Computed values

corundum (Al2O3), Si-Ca pair (Si_Al–Ca_Al), charge +1, spin 1/2, about C1 symmetry, nucleus: Si with 6 O at 1.80 to 1.84 Å, part of the defect, 5.28 Å from the atom with the most spin by DFT-HSE06 (remark: the isotropic part lacks core polarization) => smallest-magnitude principal value of the ²⁹Si hyperfine tensor -0.07 MHz, middle principal silicon-29 HFC value by magnitude 0.33 MHz, ²⁹Si A-tensor eigenvalue of greatest magnitude 0.38 MHz
surface reaction Mo((CH3)3CN)2Cl2(a) → Mo((CH3)3CN)2Cl(a) + Cl(a) on Mo(110) with a preadsorbed H density of 11.4 nm⁻², surface cell area 1.75 nm² by RPBE//rev-vdW-DF2 (remark: the barrier may be too high, as the path starts above the reactants' lowest state) => barrier height from the adsorbed reactant to the transition state 0.60 eV, energy of the activated complex relative to the reactant in the gas phase -0.28 eV
interstitial hydrogen in amorphous SnO2, EF at the CBM, referenced to ½H2 by DFT-HSE06 (remark: a learned potential made the glass; not checked against measurements) => σ(E_f) at the most stable site across samples, q = +1 0.12 eV, sample-to-sample standard deviation of the defect formation energy at the lowest-energy site (q = -1, only hydride configurations counted at q = -1) 0.23 eV
InAlP2 (P-4m2), interstitial Mg by DFT-HSE06 (remark: a lower state may be missing; the guest may have taken a host atom's site; this method missed its lab check) => ε(2+/0) − Ev 1.96 eV, Ec − ε(2+/0) 0.30 eV
clean AlN(10-10), band of the antisymmetric N-C stretch of CH3 bonded to N (mixed with the rock of CH3 bonded to N; the 3rd highest in wavenumber of 3 such; 2 modes per cell) at the reacting site after the step Hf(NMe2)4 → Hf(NMe2)3* + NMe2*, cell area 0.9 nm² by DFT-PBEsol (remark: the product may have lower forms) => average length of the stretching bonds 1.468 Å
amorphous Ga-Zn-O with Ga:Zn = 2:1, Ga atom (bonded to 5 O; to 4 O without the defect; 3.34 Å from the defect) at an O vacancy (charge 0; the missing O was bonded to 2 Ga and 1 Zn; nearest metals Zn at 1.5 Å, Ga at 1.6 Å, Ga at 1.8 Å, Ga at 3.1 Å and Ga at 3.3 Å) by LAK on r2SCAN geometries (remark: such values missed their lab check; a learned potential made the glass) => NQCC C_Q for Ga-71 -13.9 MHz
rutile TiO2 (P42/mnm), Ru on Ti's site, net spin 2 μB at charge +2 and 3 μB at charge +1 by DFT-r2SCAN (remark: depends on the cell's size; the host also self-traps holes; such energies were too low in their lab check) => vertical photoionisation energy for hole release from charge state +2 0.75 eV
ZnO, N at the O position (N_O), neutral defect, S = 1/2, directionally averaged by PBEsol (partly with r2SCAN force constants) + T-matrix and Boltzmann transport (remark: the same calculation in r2SCAN missed its lab check; leaves out scattering by the defect's spin or reorientation; the change in the bonds probably reaches beyond the atoms calculated; sensitive to a small gap between the defect's levels) => phonon thermal conductivity at room temperature and a defect density of 1 × 10¹⁷ cm⁻³ 46.4 W m-1 K-1, lattice component of the thermal conductivity at room temperature with 1 × 10¹⁸ defects per cm³ 46.3 W m-1 K-1, κL at room temperature with 1 × 10¹⁹ defects/cm³ 45.8 W m-1 K-1, κL at room temperature with 1 × 10²⁰ defects/cm³ 41.5 W m-1 K-1, kL (300 K, defect conc. 1e21 cm⁻³) 25.0 W m-1 K-1
MgO, B-Al pair (B_Mg–Al_Mg), charge +2, Cs symmetry, local vibrational mode: the highest of 4 by DFT-r2SCAN (remark: its lab check passed, but had no case like this) => harmonic vibrational frequency 1160 cm⁻¹, harmonic mode frequency ω (78-site supercell, Brillouin zone sampled at one point) 1156 cm⁻¹, harmonic vibrational frequency with the defect's ¹¹B replaced by ¹⁰B 1202 cm⁻¹
ZrO2 (polar orthorhombic, No. 29) doped with Gd on 12.5% of cation sites and F on 6.25% of anion sites, no applied stress, one quasirandom Zr28Gd4O60F4 supercell, single-domain homogeneous reversal by way of the T phase (P4_2/nmc) by r2SCAN+rVV10 (remark: this method missed its lab check; the tetragonal structure is distorted; real films switch at far lower fields) => theoretical intrinsic coercivity from the steepest slope of the polarization-reversal path, forward 13.1 MV/cm, intrinsic switching field from the maximum slope of the energy path, backward 7.7 MV/cm
gaseous RhH(PF3)4, N2 bath gas at 100 Pa, reactant at 10 Pa by unimolecular rate theory on CCSD(T)//PBE0-D3(BJ) (remark: the same calculation in ωB97M-V missed its lab check on main-group rates) => common logarithm of the upper bound to the total one-step unimolecular thermal decomposition rate in s⁻¹ at 100 °C 1.6, lower bound on decomposition temperature T_dec, defined by a total one-step unimolecular rate of 0.01 s⁻¹ 40 °C
intermediate in the gas-phase ligand-exchange reaction IrF6 + Ga(CH3)3 → Ir(CH3)F5 + Ga(CH3)2F, quartet, whose only reacting bonds are the old Ir-F and the new Ga-F by ωB97X-D3(BJ) => ΔS(298 K, 1 bar) relative to separated reactants -94.3 J/(mol K), r_F–Ga (extra reactant–reactant bond) 2.05 Å, order of the additional fluorine-gallium bond between the two reacting species from Mayer analysis 0.36, net Hirshfeld charge on the first reactant moiety -0.32 e, excess of spin-up over spin-down electrons on the first reactant's atoms 2.00
clean rutile GeO2 (110) surface, ordered monolayer of the amine C4H11N (R-NH2 → RNH2*, R = butyl), packing density 2.8 molecules/nm², 1 per supercell by r2SCAN+rVV10 on rev-vdW-DF2 geometries (remark: this kind of calculation missed its lab check; sensitive to the slab's thickness; such changes were mostly too negative) => Φ_coated − Φ_uncoated (step in E_vac at zero band bending) -2.87 eV
zircon-type ZrSiO4, P-N pair (P_Si–N_O), charge -1, spin 1/2, about C1 symmetry, nucleus: N with 1 P at 1.56 Å and 2 Zr at 2.11 to 2.21 Å, part of the defect, 4.37 Å from the atom with the most spin by r2SCAN on HSE06 geometries (remark: this charge is never the stable one) => ¹⁴N quadrupole coupling constant e²qQ/h 1.42 MHz, net unpaired spin inside the atomic Voronoi polyhedron 0.000 electrons
amorphous In-Ga-O with In:Ga = 1:2, In atom (neighbours O at 2.12, 2.13, 2.17, 2.19 and 2.22 Å; H at 2.05 Å; nearest metal In at 2.97 Å; 2.05 Å from the defect) at an O vacancy holding one H (charge 0; as H on metal; the missing O was bonded to 2 In and 2 Ga; nearest metals Ga at 1.8 Å, In at 2.0 Å, In at 2.3 Å, Ga at 2.5 Å and Ga at 3.7 Å) by LAK on r2SCAN geometries (remark: not checked against measurements; a learned potential made the glass; it may ionize in a larger cell; the isotropic part lacks core polarization; this form is never the stable one in HSE06) => isotropic hyperfine constant A_iso of ¹¹⁵In 117 MHz, ¹¹⁵In A-tensor principal value (smallest by absolute value) 110 MHz, principal ¹¹⁵In hyperfine coupling constant of intermediate magnitude 111 MHz, principal ¹¹⁵In hyperfine coupling constant of greatest magnitude 130 MHz
GaN, P-Ca pair (P_N–Ca_Ga), net spin moment: 1 μB for charge 0, 0 μB for charge -1 by DFT-HSE06 (remark: the pair isn't bound at some charges; such energies were too low in their lab check) => vertical luminescence energy for conduction-band electron capture, initial defect charge 0 1.54 eV, vertical photoionisation energy for electron release from charge state -1 2.63 eV, Eem^vert (h⁺ capture, initial q = -1) 0.59 eV, vertical photoionisation energy for hole release from charge state 0 1.67 eV
OH-terminated α-cristobalite SiO2(101) with 4.9 OH nm⁻² as single silanols, reaction Ga-O-H* + ZrCl4 → Ga-O-ZrCl3* + HCl (next cycle's ligand exchange; following O-H* + GaMe3 → O-GaMe2* + CH4 and then O-GaMe2* + H2O → O-GaMe(OH)* + CH4 and then O-GaMe(OH)* + H2O → O-Ga(OH)2* + CH4; the grafted Ga is bonded to one O and one OH of the surface), 1.63 nm² supercell by RPBE//r2SCAN+rVV10 (remark: not checked against measurements; the starting surface has a lower form) => E(pre-reaction complex) − E(surface) − E(gas-phase reactant) -0.36 eV, E_rxn (non-interacting reactants to non-interacting products) 0.20 eV, net energy change from isolated reactants to isolated products at the most favorable site examined 0.18 eV, ΔE_rxn from separated reactants to products still adsorbed on the surface 0.47 eV, ΔE_des (gaseous product) -0.27 eV
4H-SiC (P6_3mc, no. 186), P-Cl pair (P_Si–Cl_C), 4H polytype, charge -1, spin 1/2, on the hexagonal site of C and the quasi-cubic site of Si, about C1 symmetry, nucleus: Cl with 2 Si at 2.11 to 2.41 Å, part of the defect, 2.41 Å from the atom with the most spin by PBEsol on HSE06 geometries => ³⁵Cl nuclear quadrupole coupling constant e²qQ/h -23.0 MHz, net unpaired spin inside the atomic Voronoi polyhedron 0.020 electrons
A-La2O3, H-vacancy pair (H_i–V_O), charge +1, at a 6-fold site of O, D3d symmetry, atom: the defect's H, with 6 La and 6 O as neighbours by DFT-r2SCAN (remark: the H fills the vacancy) => highest local vibrational mode (LVM) frequency with only this atom allowed to move 776 cm⁻¹, Einstein wavenumber along the intermediate principal axis (all other atoms fixed) 697 cm⁻¹, lowest principal Einstein frequency of the atom with the rest of the lattice held fixed 692 cm⁻¹
H3PO4-assisted hydrolysis of the Si–N bond in the silicon nitride cluster model Si(NH2)3-NHSiH3 in aqueous solution, 3 added explicit waters, c(etchant) = 1 mol/L, along the associative path by LC-ωPBE-D3(BJ)/SMD//B3LYP-D4 (remark: this method missed its lab check; in ωB97M-V/SMD it lies below a neighboring minimum, so is no barrier from that side) => TS3 free energy referenced to the free reactants (H transfer, 25 °C) -55.2 kJ/mol
pristine β-Ga2O3(010), surface Ga atom (bonded to 4 O; 0.3 Å below the adsorbate-free surface's top heavy atom) beside intact adsorbed hexafluoroacetylacetone (enol), coverage = 0.73/nm2 by r2SCAN on r2SCAN+rVV10 geometries (remark: the surface is metastable, as it has a lower form; at best metastable, as a reacted form is lower; a bond of the surface opens) => net Bader charge of the gallium atom in the ground state 1.85 e, net Bader charge of the core-ionized gallium atom, core-hole charge included 2.20 e
β-Si3N4(0001) with 6.0 OH/nm² and 6.0 NH/nm², band of the bend of NH bonded to two Si (mixed with the torsion of OH bonded to Si; the lower in wavenumber of 2 such; 2 modes per cell) at the reacting site before the step O-H* + HfCl4 → O-HfCl3* + HCl, cell area 1.5 nm² by HSE06-D3(BJ) (remark: not checked against measurements) => IR intensity per cell with the field normal to the surface 4.4 km/mol
ZnF2 (110), ligand transfer F* + HCOOH → HCOO* + HF, which hands HCOO to a top Zn atom (originally bonded to 5 F), 1.65 nm² surface cell by rev-vdW-DF2//r2SCAN+rVV10 (remark: not checked against measurements; the product has a lower form) => energy of the separated products relative to the separated reactants -0.12 eV, E_des(product) 0.55 eV
adsorbed tungsten atom on the Si/W-terminated (110) facet of WSi2 in the C11b structure, ideal truncation of the bulk crystal by RPBE (remark: the same calculation in r2SCAN missed its lab check on pure metals' adatoms; its lowest form is W on Si's site plus Si adatom; this ideal face wouldn't be stable in equilibrium; may not be converged with the cell's size) => diffusion activation energy Q = E_f + Em along [-110], stoichiometric crystal at 300 °C 3.69 eV, ΔEf + ΔEm for diffusive transport perpendicular to [-110], stoichiometric crystal at 300 °C 3.64 eV